DFT results

gas-phase dissociative ionization e⁻ + In(EtCp)Me → InMe + EtCp⁺ + 2 e⁻ | ωB97M-V//ωB97X-D3(BJ) (remark: not checked against measurements; a ground state's spin is unsure) | reaction threshold energy from thermochemistry at 0 K 9.01 eV
reaction IrCp(CO)* → Ir(CO)* + (Cp)* on Si-terminated IrSi(011) (axes b < a < c) | optB88-vdW//rev-vdW-DF2 (remark: this method puts whole depositions too far uphill) | reaction energy E_rxn, non-interacting separate adsorbates -0.21 eV
Ti adatom, Se side, on free-standing monolayer Janus 2H-WSSe | rev-vdW-DF2 (remark: the same atoms are lower as another defect; such values missed their lab check) | E(+1/0) - E_VBM 0.72 eV | E_CBM - E(+1/0) 1.02 eV | (+1/0) charge transition level relative to the vacuum level -4.92 eV | E(0/−1) - E_VBM 1.76 eV | E_CBM - E(0/−1) -0.01 eV | (0/-1) charge transition level relative to the vacuum level -3.88 eV
gaseous Zr(NH2)2(NMe2)2, name: diamidobis(dimethylamido)zirconium | ωB97X-D3(BJ) | zero-point energy 5.779 eV
diamond cubic Si, Pt interstitial defect, in the lowest form on its migration path | DFT-r2SCAN (remark: this method missed its lab check) | minimum principal component of the elastic dipole tensor for q = 0 (positive = expansive) 7.9 eV | second-largest principal component of the elastic dipole tensor for charge state 0 (positive if the defect expands the lattice) 8.8 eV | P1 in the 0 charge state (elastic dipole principal values ordered P1 ≥ P2 ≥ P3, positive for dilatation of the crystal) 8.8 eV
amorphous InGaZnO4 of low density (4.75 g/cm³), In atom (with a share of the trapped electrons; neighbours O at 2.13, 2.15, 2.25 and 2.33 Å; nearest metal In at 2.96 Å; 1.65 Å from the defect) at an O vacancy (charge 0; the missing O was bonded to 3 In; nearest metals In at 1.7 Å, In at 1.9 Å, In at 2.0 Å, Zn at 3.1 Å and Zn at 3.4 Å) | HSE06 on r2SCAN geometries (remark: such values missed their lab check, which had only other elements; a learned potential made the glass) | ¹¹⁵In nuclear quadrupole coupling constant (C_Q) -216 MHz | η (EFG) 0.83
α-cristobalite SiO2 (101) with silanol number αOH = 4.9 nm⁻² (single silanols), F atom (in F4HW; bonded to W; accepting an H bond from O; one of 4 alike) of the adsorbed product of the step O-WF5* + Si2H6 → O-WHF4* + SiH2(SiH3)F (earlier: WF6 binds at O-H and loses F as HF), coverage 0.61 per nm² | HSE06 ΔSCF on r2SCAN+rVV10 geometries (remark: not checked against measurements; the product may have lower forms; less sure, as electrons probably drifted into a level that the hole pulls down) | ΔBE(F 1s) vs. F bonded to W in WF6(g) -2.44 eV
H/O/TiN(111) with a full O layer on the next-layer N sites and an H:O ratio of 1:3, H sitting on O, reaction O-H* + MoOCl4 → O-MoOCl3* + HCl, 0.93 nm² cell, gas at 10 Pa | transition-state theory on optB88-vdW//r2SCAN+rVV10 (remark: r2SCAN+rVV10 missed its lab check on sticking probabilities; a lower path may exist; with estimated vibrations) | log10(k_−1/s⁻¹) for the reverse step at 250 °C 10.4 | log10 of the reactive sticking coefficient at 250 °C 0.0
As2Se3 [C2/m], Hf on As's site, on the 4i site with 6 Se neighbours at a mean 2.68 Å | DD-RSH-CAM (remark: spin-orbit coupling matters here, and is left out; less sure for a partly filled d or f shell; this method missed its lab check) | E(+1/−1) - E_VBM 0.78 eV | E_CBM - E(+1/−1) 0.16 eV
isolated slab with 8 metal-atom layers built from bulk P42/nmc ZrO2 in the (100) orientation, indexed on a 3.6 × 3.6 × 5.2 Å cell, with 3 HF taken up on each face per 37 Å² cell | r2SCAN on r2SCAN+rVV10 geometries (remark: not checked against measurements; it may have no barrier to the lower form; rough, as the bare film leaves this phase; only metastable) | adsorption energy per HF relative to the bare film (negative if favorable) -1.699 eV
Gd/Nb co-doped tetragonal ZrO2 (P42/nmc) with 6.25% Gd and 6.25% Nb on the cation sites, stress-free, one quasi-random Zr28Gd2Nb2O64 cell | r2SCAN+rVV10 | effective coordination number around Gd 7.8 | average bond length lav of Gd 2.337 angstrom | effective coordination number around Zr 6.7 | average bond length lav of Zr 2.154 angstrom | effective coordination number around Nb 4.3 | average bond length lav of Nb 1.923 angstrom
elementary reaction Ta(NH)F2* + H* → Ta(NH)F* + HF* on ε-TaN(10-11) with N termination | harmonic transition-state theory on r2SCAN+rVV10//rev-vdW-DF2 (remark: the same calculation in rev-vdW-DF2 missed its lab check on barriers; freeing the products takes more than this barrier; only an estimate, as no saddle converged; a reactant or product has no intact minimum) | log10 of the forward rate constant in s⁻¹ at 200 °C, per site at unit coverages -20.5 | log10 of the forward rate constant in s⁻¹ at 300 °C, per site at unit coverages -14.4 | log10 of the forward rate constant in s⁻¹ at 400 °C, per site at unit coverages -10.2